Computed values

Formula; Symmetry; Method; Mean atoms-in-molecules (AIM) basin volume for C [Å³]; Mean atoms-in-molecules (AIM) basin volume for H [Å³]; Mean atoms-in-molecules (AIM) basin volume for O [Å³]; Mean atoms-in-molecules (AIM) basin volume for N [Å³]; Mean atoms-in-molecules (AIM) basin volume for S [Å³]
C9H6N2O2S; P-1; r2SCAN+rVV10; 9.2; 5.7; 18.3; 14.0; 23.3